Formula & Space group & System & Theory & Remark & Result \\
\hline
amorphous SiO2 with 4.1 OH per nm² & - & N atom (in C4H12N, which has no bond to the surface; bonded to 3 H and C; donating 2 H bonds to O) of reacted tBuNH2 (turned into C4H12N (with H from the slab, with no bond to the surface)), coverage 0.69 per nm² & PBEsol ΔSCF on r2SCAN+rVV10 geometries & its lab check passed, but had no case like this; one small patch, and a learned potential made the glass; the surface is metastable, as it has a lower form; other products may be lower & N 1s BE (vs. E$_{vac}$ of the adsorbate-free surface, one-point calibration to experiment) 407.17 eV \\
SiFBrI → SiBrI + F (gas phase) & - & - & ωB97M-V//ωB97X-D3(BJ) & not checked against measurements & dissociation energy at 0 K 4.56 eV \\
(111)-oriented polar orthorhombic Hf$_{0.5}$Zr$_{0.5}$O$_2$ (space group Pca2_1) between short-circuited (0001)-oriented ruthenium electrodes & - & abrupt monodomain MFM stack, ordered alloy of 6 cation layers, hcp Ru strained to the ferroelectric, 1/4 additional O per terminal cation at the top electrode, P taken relative to cubic fluorite and pointing toward that electrode & r2SCAN+rVV10 & not checked against measurements & change in electron barrier height at the top interface relative to the stoichiometric interface -0.06 eV \\
gaseous SiCl3(NCO) & - & name: trichloro(isocyanato)silane & PBE0-D3(BJ)//ωB97X-D3(BJ) & not checked against measurements & first vertical ionization energy 11.21 eV; adiabatic IP 10.96 eV; adiabatic electron affinity E$_{ea}$ 0.80 eV; vertical detachment energy (VDE) of the anion 2.99 eV \\
polar orthorhombic (Pca21) HfO$_2$ with Gd on 6.25% of the cation sites and Ta on 6.25% of the cation sites & - & stress-free, single Hf$_{28}$Gd$_2$Ta$_2$O$_{64}$ special quasirandom structure, collective polarization reversal through the nonpolar tetragonal intermediate & LDA & not checked against measurements & polarisation switching barrier 61.8 meV per formula unit; end-point energy difference of the switching path (final minus initial) at fixed dopant arrangement -3.9 meV per formula unit; c-axis spontaneous polarization, half the polarization change on switching 56.1 μC/cm2 \\
amorphous Al$_2$O$_3$ bearing 7.2 OH groups per square nanometer & - & surface Al atom (bonded to 5 O, and to N of the adsorbate; 1.9 Å below the adsorbate-free surface's top heavy atom) beside intact adsorbed 1,2,4-triazole, surface coverage 0.90 nm⁻² & PBEsol ΔSCF on r2SCAN+rVV10 geometries & one small patch, and a learned potential made the glass; the surface is metastable, as it has a lower form; its calibration, in a metal, may not carry over & Al 2p3/2 BE (vs. E$_{vac}$ of the adsorbate-free surface, one-point calibration to experiment) 79.41 eV \\
unpassivated silicon (100) in the p(2×2) tilted-dimer structure & - & surface Si atom (bonded to 3 Si, and to Si of the adsorbate; 0.4 Å below the adsorbate-free surface's top heavy atom) beside intact adsorbed SiH2(NMe2)2, surface coverage 0.85 nm⁻² & r2SCAN ΔSCF on r2SCAN+rVV10 geometries & its lab check passed, but had no case like this; partly dissociated, with a bond stretched by over 18% & Si 2p3/2 BE (vs. E$_{vac}$ of the adsorbate-free surface, one-point calibration to experiment) 104.18 eV; ΔBE(Si 2p3/2) vs. the substrate peak -0.07 eV; initial-state contribution to the Si 2p3/2 core-level shift relative to the substrate peak -0.09 eV; final-state component of the Si 2p3/2 CLS (referenced to the substrate line) 0.02 eV \\
Heusler ScCu$_2$In & Fm$\bar{3}$m, No. 225 & - & LAK & not checked against measurements & ρ₀λ product (constant mean free path approximation) 14.0 ×10⁻¹⁶ Ω m² \\
the reaction Si3H8* → SiH3SiH2* + SiH3* on Si-terminated Mo5Si3(110) & - & - & r2SCAN+rVV10//rev-vdW-DF2 & the same calculation in rev-vdW-DF2 missed its lab check; it probably has a faster way to split; only an estimate, as no saddle converged; a reactant or product has no intact minimum & transition-state level on the energy profile, with the gas-phase reactant as zero -1.08 eV \\
hexagonal La$_2$O$_3$ & P$\bar{3}$m1, No. 164 & aluminum on the lanthanum site, charge -1, spin 1/2, about Cs symmetry, nucleus: La with 7 O at 2.35 to 2.70 Å, 6.81 Å from the atom with the most spin & PBEsol on HSE06 geometries & the cell is far too small for this state & Voronoi atomic spin population ρ 0.005 electrons \\
elementary step NbCl$_4$* + * → NbCl$_3$* + Cl* on NbSi$_2$(10$\bar{1}$2) with Si termination & - & - & optB88-vdW//rev-vdW-DF2 & this method puts whole depositions too far uphill; the surface itself rearranges & surface reaction energy ΔE, each adsorbate in its own cell -0.77 eV \\
amorphous oxide with a metal composition of In:Ga:Zn = 3:1:1 & - & O atom (bonded to 3 In and 1 Zn; 3.28 Å from the defect) at interstitial H (charge +1; as a hydroxyl; nearest metals Ga at 2.5 Å, Zn at 2.6 Å, In at 2.7 Å, In at 2.9 Å and In at 3.1 Å) & HSE06 on r2SCAN geometries & such values missed their lab check; a learned potential made the glass & ¹⁷O NMR quadrupolar coupling parameter C_Q 3.76 MHz \\
non-crystalline Ta$_{48}$Si$_{12}$N$_{40}$ & - & rapidly cooled from the melt, vibrations excluded & r2SCAN + Kubo-Greenwood on PBEsol geometries & this method missed its lab check on glasses; a learned potential made the glass & residual dc resistivity 279 μΩ-cm \\
head-to-tail 90° (101) wall in oIII-phase (Pca21) Hf$_{0.5}$Zr$_{0.5}$O$_2$ & - & a twin that exchanges a and c, by the operation (c,b,a), cations ordered in planes that alternate along b & HSE06 on r2SCAN+rVV10 geometries & not checked against measurements & computed band-gap energy (of a single domain, on the supercell's k-mesh) 5.69 eV; computed band-gap energy (with the walls, on the supercell's k-mesh) 5.62 eV; valence-band edge shift with respect to the single domain 0.02 eV; conduction-band edge shift relative to a single domain -0.04 eV; size of the potential step across the wall 0.22 eV \\
cubic Y2O3 & Ia-3 & Al on Y's site, in its lowest form at each charge & r²SCAN & not checked against measurements & relaxation volume in charge state -1 with the Fermi level at the valence band maximum -9.9 Å³; V$_{rel}$ (q = -1, E$_F$ = CBM) -14.2 Å³ \\
monoclinic HfO$_2$ & - & hydrogen–hydrogen complex (H$_{\mathrm{i}}$–H$_{\mathrm{i}}$), charge -1, spin 1/2, about Ci symmetry, nucleus: O with 4 Hf at 2.13 to 2.24 Å, 4.08 Å from the atom with the most spin, mean of 2 alike & r2SCAN on HSE06 geometries & this charge is never the stable one & oxygen-17 quadrupole coupling constant (QCC) -0.61 MHz; Voronoi atomic spin population ρ 0.007 electrons \\